Calculated properties

CeRhPb (space group P-62m), (10-10) surface, 13.1 Å film; PET-OMat-S (machine-learned potential); surface energy γ 0.82 J/m²
MgLaAgIn (space group F-43m), (110) surface, 12.9 Å film; DFT-PBEsol; surface energy γ 0.90 J/m²
Cd4SSe3 (space group C2/m), (010) surface, 9.8 Å film; DFT-PBEsol; surface energy γ 0.63 J/m²
CrMn2Al(110) slab (space group P4/mmm, No. 123), d_slab = 6.0 Å; PET-OMat-S (machine-learned potential); surface energy γ 2.23 J/m²
ThPtIn (space group P-62m), (10-10) surface, 19.5 Å film; PET-OMat-S (machine-learned potential); surface energy γ 1.24 J/m²
SrYAgSSe2(110) slab (space group Cmcm, No. 63), d_slab = 11.8 Å; r²SCAN+rVV10; surface energy γ 0.87 J/m²
CdS(001) slab (space group P4_2/mnm, No. 136), d_slab = 10.4 Å; PET-MAD-S 1.6 (machine-learned potential); surface energy γ 0.52 J/m²
PbGe2F6(010) slab (space group C2/m, No. 12), d_slab = 13.9 Å; DFT-PBEsol; surface energy γ 0.03 J/m²
Y3Ag2Al(10-10) slab (space group P-3m1, No. 164), d_slab = 8.7 Å; r²SCAN+SOC; surface energy γ 1.16 J/m²
YIrBi(10-10) slab (space group P-62m, No. 189), d_slab = 13.1 Å; r²SCAN+SOC (remark: doubtful: it includes the strain energy of another functional's geometry); surface energy γ 1.02 J/m²
SrRh2Zn2(100) slab (space group I4/mmm, No. 139), d_slab = 10.6 Å; MACE-MPA-0 (machine-learned potential); surface energy γ 0.95 J/m²
Mg4Au2Sn(10-11) slab (space group R-3m, No. 166), d_slab = 11.9 Å; WC (remark: doubtful: it includes the strain energy of another functional's geometry); surface energy γ 0.98 J/m²
Pt2Ni3Al5(101) slab (space group P4/mmm, No. 123), d_slab = 11.6 Å; BEEF-vdW (remark: doubtful: it includes the strain energy of another functional's geometry); surface energy γ 2.03 J/m²
Li2ZnGeO4(010) slab (space group Pmn2_1, No. 31), d_slab = 11.0 Å; rigid-ion Morse (force field); surface energy γ 0.61 J/m²
ZrPt4Pd(010) slab (space group Cmcm, No. 63), d_slab = 11.9 Å; DFT (LDA) (remark: doubtful: it includes the strain energy of another functional's geometry); surface energy γ 2.80 J/m²
Ti2VGe6(001) slab (space group C222, No. 21), d_slab = 6.7 Å; WC (remark: doubtful: it includes the strain energy of another functional's geometry); surface energy γ 1.69 J/m²
VTaC2(100) slab (space group C2/m, No. 12), d_slab = 12.9 Å; DFT-PBEsol; surface energy γ 1.63 J/m²
SrMgPd2(11-20) slab (space group R-3m, No. 166), d_slab = 9.0 Å; r²SCAN+rVV10 (remark: doubtful: it includes the strain energy of another functional's geometry); surface energy γ 1.05 J/m²
Ag4Cu(110) slab (space group P4/mmm, No. 123), d_slab = 6.1 Å; DFT-HSE06 (remark: doubtful: it includes the strain energy of another functional's geometry); surface energy γ 0.92 J/m²
Sc2C(11-20) slab (space group P-3m1, No. 164), d_slab = 6.6 Å; DFT-PBEsol; surface energy γ 1.66 J/m²
MgLaAu2Zn2(10-10) slab (space group P-3m1, No. 164), d_slab = 7.8 Å; DFT-r2SCAN; surface energy γ 1.15 J/m²
Y2Pt2Bi(100) slab (space group P4/mbm, No. 127), d_slab = 7.9 Å; DFT-PBEsol; surface energy γ 1.31 J/m²
In5P4Sb (space group Cm), (010) surface, 8.5 Å film; DFT-HSE06; surface energy γ 0.57 J/m²
Ti3Co2Cu(10-10) slab (space group P-3m1, No. 164), d_slab = 7.2 Å; SevenNet-l3i5 (machine-learned potential); surface energy γ 1.73 J/m²
AgGeSiP3(010) slab (space group Cm, No. 8), d_slab = 5.6 Å; DFT-PBEsol; surface energy γ 0.73 J/m²
KNaTeBr6(11-20) slab (space group P312, No. 149), d_slab = 11.0 Å; DFT-HSE06 (remark: doubtful: it includes the strain energy of another functional's geometry); surface energy γ 0.21 J/m²
BaAsF(001) slab (space group Cmcm, No. 63), d_slab = 4.3 Å; DFT-PBEsol; surface energy γ 0.55 J/m²
BiNbO4(010) slab (space group C2/c, No. 15), d_slab = 5.6 Å; HISS+SOC (remark: doubtful: it includes the strain energy of another functional's geometry); surface energy γ 0.78 J/m²
Ca3Ag2Zn (space group Cmmm), (100) surface, 12.8 Å film; PET-OMat-S (machine-learned potential); surface energy γ 0.51 J/m²
ordered Cd0.2Hg0.2Zn0.6Te(11-20) slab (space group R3m, No. 160), d_slab = 8.8 Å; DFT-r2SCAN; surface energy γ 0.23 J/m²
Mg2La3In4(010) slab (space group C2/m, No. 12), d_slab = 9.9 Å; DFT-HSE06 (remark: doubtful: it includes the strain energy of another functional's geometry); surface energy γ 0.97 J/m²
Co2Pd2Ni(110) slab (space group I4mm, No. 107), d_slab = 5.5 Å; DFT-HSE06 (remark: doubtful: it includes the strain energy of another functional's geometry); surface energy γ 1.34 J/m²